1. reduced-density amorphous InGaZnO4 (ρ = 5.53 g cm⁻³), Zn atom (bonded to 4 O at 1.87 to 2.14 Å), quenched structure 6, no defects: r2SCAN with semicore states (remark: such values missed their lab check; a learned potential made the glass) C_Q(⁶⁷Zn) 47.5 MHz
2. H-covered Si(001)-2×1 with rebonded SB steps, reaction PH3(g) + H* → PH2* + H2(g) (exchange with a surface group; the two bonds swap partners) at a surface Si atom that is rebonded to a step, 4.73 nm² cell: ωB97M-V//r2SCAN+rVV10 with a CCSD(T) cluster correction (remark: not checked against measurements) transition-state energy relative to the adsorbed state 2.61 eV, saddle-point energy relative to the separated reactants 2.29 eV, energy barrier of the reverse surface reaction, from adsorbed products 2.59 eV, effective energy barrier including the desorption step (largest climb from any state to any later state) 2.61 eV
3. CH3N(CH2)NH2 on Ir(111): r2SCAN+rVV10//rev-vdW-DF2 (remark: the same calculation in rev-vdW-DF2 missed its lab check) formation energy (gas-phase references: CH4, NH3, H2) 1.66 eV
4. interstitial H in amorphous In-Zn oxide (In:Zn = 1:5), mean over sites: DD-PBE0 (remark: a learned potential made the glass; not checked against measurements) depth of the (+1/-1) level below the conduction band edge with only the hydride included in charge state -1 -0.66 eV
5. a free-standing (001) film of 5 cation layers cut from brookite (Pbca) TiO2, indexed on a 9.2 × 5.4 × 5.1 Å cell, bare: one-shot HSE06 on r2SCAN+rVV10 orbitals and geometries (remark: not checked against measurements; one-shot gaps come out too wide in this compound; the k-mesh can miss a band edge) mean of the top- and bottom-surface EAs 3.89 eV, theoretical Eg (counting any surface states) 4.4 eV
6. 3C-SiC (F-43m), Ni dopant on a Si site (Ni_Si), net spin moment: 1 μB for charge +1, 2 μB for charge 0: HISS (remark: such values missed their lab check) vertical PL energy, conduction band electron captured by the defect at q = +1 1.86 eV, optical ionization energy (vertical) for electron detrapping from charge 0 2.48 eV, vertical emission energy for radiative hole capture at charge state 0 0.27 eV, vertical excitation energy from the VBM to the defect level, initial charge state +1 0.89 eV
7. reaction Ru(acac)2(CO)2(g) + 2 BH3(g) → Ru(s) + 2 BH2OC(CH3)(CHC(CH3)(O))(g) + 1/4 Hacac(g) + 3/4 CO2(g), Hacac: acetylacetone (enol), acac: acetylacetonate: r2SCAN+rVV10//rev-vdW-DF2 (remark: this method missed its lab check, putting depositions too far uphill) electronic energy change of the reaction, ΔE -4.44 eV, ΔG_rxn (200 °C, each gas at 1 bar) -4.11 eV, ΔG_rxn (300 °C, each gas at 1 bar) -4.08 eV, ΔG_rxn (400 °C, each gas at 1 bar) -4.06 eV
8. amorphous GaZnO_x (Ga/Zn = 5/1), Ga atom (bonded to 4 O; 3.33 Å from the defect) at interstitial H (charge -1; as a hydroxyl; nearest metals Ga at 2.3 Å, Ga at 2.4 Å, Ga at 2.4 Å, Ga at 2.9 Å and Ga at 3.0 Å): DFT-r2SCAN (remark: such values missed their lab check; a learned potential made the glass; metals trap two of the electrons, and in HSE06 such forms are almost never as stable as charge +1) nuclear quadrupole coupling constant C_Q of ⁷¹Ga 17.5 MHz, electric field gradient asymmetry parameter 0.49
9. elementary step Mo(CH2CHCH2)* + * → Mo* + CH2CHCH2* on Mo(111): harmonic transition-state theory on optB88-vdW//rev-vdW-DF2 (remark: the same calculation in rev-vdW-DF2 missed its lab check on barriers) log10 kf(200 °C) in s⁻¹ 7.3, log10 kf(300 °C) in s⁻¹ 8.3, log10 kf(400 °C) in s⁻¹ 9.0, log10(k_rev/s⁻¹) at 300 °C, per site at unit coverages 9.9
10. reaction Al(CH3CH(CH2)CH3)3* + TiCpCl3* → Al(CH3CH(CH2)CH3)3Cl* + TiCpCl2* on Al-terminated γ-TiAl(110): harmonic transition-state theory on r2SCAN+rVV10//rev-vdW-DF2 (remark: the same calculation in rev-vdW-DF2 missed its lab check on barriers; the energy of spin polarization is rev-vdW-DF2's; the program warned about an electronic state; only an estimate, as no saddle converged; the slab's lower magnetic state isn't used) log10(k_rev/s⁻¹) at 300 °C, per site at unit coverages -1.7
11. amorphous In-Ga-Zn oxide (In:Ga:Zn = 2:2:1), metal atom (of those within 4 Å) whose 1s level changes most at interstitial H (charge +1): r2SCAN ΔSCF (remark: not checked against measurements; a learned potential made the glass; without the cell's charged background, about 0.2 eV higher per unit of positive charge; some sites include a lasting rearrangement of the glass) In 3d CLS (min. of 11 In sites, site BE minus average In BE in the defect-free film) -0.19 eV, In 3d core-level binding energy shift relative to the In average in the defect-free film (maximum over 11 sites where the atom is In) 0.69 eV, mean shift in In 3d core-electron binding energy (ΔCEBE) across the 7 sites whose first coordination shell is 5 O, measured from the In average in the defect-free film 0.37 eV, mean shift in In 3d core-electron binding energy (ΔCEBE) across the 4 sites whose first coordination shell is 6 O, measured from the In average in the defect-free film 0.03 eV, Zn 2p core-level shift (CLS) averaged over 10 Zn sites and referenced to the mean Zn binding energy in the defect-free film 0.13 eV, Zn 2p CLS (min. of 10 Zn sites, site BE minus average Zn BE in the defect-free film) -0.27 eV
12. Cu on S's site in free-standing monolayer 2H-WS2: r2SCAN+rVV10+SOC (remark: such values missed their lab check) charge-state transition level (0/1+) referenced to the VBM 0.40 eV, charge-state transition level (0/1+) under the CBM 1.31 eV, defect level ε(+1/0) with respect to the vacuum level -5.32 eV, charge-state transition level (1-/0) referenced to the VBM 1.49 eV, charge-state transition level (1-/0) under the CBM 0.22 eV, defect level ε(0/-1) with respect to the vacuum level -4.23 eV
13. polar orthorhombic (Pca21) Hf0.5Zr0.5O2 with Bi on 18.8% of the cation sites and compensating vacancies on 4.69% of the O sites, no applied stress, one SQS realization with cell contents Hf13Zr13Bi6O61: r2SCAN+rVV10 cell volume normalised by the number of cation sites 35.02 Å3, average anion off-centering along the polar direction, relative to the fluorite sites 0.199 Å
14. CH3NC(CH3)NC* + O* → CH2NC(CH3)NC* + OH* step on the (111) surface of Rh: r2SCAN+rVV10//rev-vdW-DF2 (remark: not checked against measurements; the slab's lower magnetic state isn't used) ΔEr (each adsorbed species calculated separately) 0.00 eV
15. amorphous SiO2 with a methylated surface, used as a model of SiOCH, having 2.8 Si-CH3 and 1.4 OH per square nanometer, H2 adsorbed on a full inhibitor layer of butylphosphonic acid (bound by BuPO3H2 + OH* → PC4H10O3* + H2O; 0.7 per nm²), lateral cell area: 1.45 nm²: transition-state theory on optB88-vdW//r2SCAN+rVV10 (remark: r2SCAN+rVV10 missed its lab check on layers' densities and losses; one patch of a glass that a learned potential made; the slab may have a lower form) log10 of the first-order rate constant for molecular desorption in s⁻¹ at 150 °C 12.7, log10 of the first-order rate constant for molecular desorption in s⁻¹ at 250 °C 12.8, log10 of the first-order rate constant for molecular desorption in s⁻¹ at 350 °C 12.9, log10 of the first-order rate constant for molecular desorption in s⁻¹ at 450 °C 12.9
16. 2H-MoS2 (P63/mmc), La on Mo's site: r2SCAN+rVV10 with HSE06 band edges (remark: the carriers may be the host's own; not converged with the cell's size; such peaks were too low in GaN; this method missed its lab check on levels) emission maximum assuming radiative electron capture by a center of charge 0 1.04 eV
17. isolated O⁰–Zr⁰ atom pair, ΔE = E_pair − ΣE_atom, lowest electronic state identified: scalar-relativistic ωB97M-V (remark: not checked against measurements) interaction energy ΔE_int at 1 Å 36.12 eV, interaction energy ΔE_int at 1.1 Å 17.93 eV, interaction energy ΔE_int at 1.2 Å 7.013 eV, interaction energy ΔE_int at 1.3 Å 0.146 eV, interaction energy ΔE_int at 1.4 Å -3.987 eV, interaction energy ΔE_int at 1.5 Å -6.329 eV
18. SiCl2CH3* dissociation into CH3* and SiCl2* on the Co/Si-terminated CoSi(100) surface: rev-vdW-DF2 breaking C-Si bond distance at the TS 2.52 Å, absolute value of the transition-state imaginary frequency, frozen slab 152 cm-1, q_Bader(ads) at the TS -0.18 e, ΔE_ZPE‡ for the forward reaction -0.03 eV
19. the reaction CHNH2* → NH2* + CH* on N/Ti-terminated TiN(100): RPBE//rev-vdW-DF2 (remark: not checked against measurements) ΔEr (each adsorbed species calculated separately) 0.14 eV
20. metathesis reaction ZrF4 + SiH2Cl2 → ZrClF3 + SiH2ClF in the gas phase: transition-state theory with Eckart tunneling on ωB97M-V//ωB97X-D3(BJ) (remark: not checked against measurements) log10 P_rxn (per collision, T = 100 °C, high-pressure limit) -9.1, log10 P_rxn (per collision, T = 200 °C, high-pressure limit) -8.2, log10 P_rxn (per collision, T = 300 °C, high-pressure limit) -7.6, log10 P_rxn (per collision, T = 400 °C, high-pressure limit) -7.2
21. amorphous In-Ga-Zn oxide (In:Ga:Zn = 1:3:2), H atom (neighbours Ga at 1.55 Å (which has 3 O); nearest O at 2.48 and 2.49 Å) at an O vacancy holding one H (charge 0; as H on metal; the missing O was bonded to 2 Ga and 1 Zn; nearest metals Zn at 1.4 Å, Ga at 1.9 Å, Ga at 2.3 Å, Zn at 3.1 Å and Zn at 3.7 Å): HSE06 on r2SCAN geometries (remark: a learned potential made the glass; this form is never the stable one in HSE06) local s spin magnetization inside the PAW sphere 0.000 electrons
22. amorphous InGaO_x (In/Ga = 1/2), In atom (bonded to 5 O; 2.15 Å from the defect) at an O vacancy (charge 0; the missing O was bonded to 4 In; nearest metals In at 1.9 Å, In at 2.1 Å, In at 2.2 Å, Ga at 3.3 Å and In at 3.6 Å): DFT-r2SCAN (remark: not checked against measurements; a learned potential made the glass; with the core hole its sign may differ) In 1s binding energy shift in the initial-state approximation, relative to the In mean in the pristine film -0.05 eV, change in the atom's initial-state In 1s binding energy on introducing the defect 0.14 eV
23. H at the coincidence interface of Cu(111) with N-terminated WC-type TaN(0001), one solute atom per 0.66 nm², matched at 4:3 surface cells, rotated by 30°, TaN strained by -0.6% and -0.6%: RPBE (remark: not checked against measurements; an idealized interface, with no sites tried inside the TaN) ΔE_seg for the lowest-energy segregation site, bulk Cu interstitial reference (negative = attractive) 0.04 eV
24. baddeleyite-type HfO2, W interstitial (W_i), charge -1, spin 1/2, about C1 symmetry, nucleus: O with 4 Hf at 2.15 to 2.30 Å and 1 W at 2.28 Å, 2.28 Å from the atom with the most spin: r2SCAN on HSE06 geometries (remark: in a test radical the isotropic part was over 25% off the all-electron value) ¹⁷O isotropic hyperfine coupling constant -8.51 MHz, oxygen-17 anisotropic hyperfine constant b, defined by A∥ = a + 2b -1.55 MHz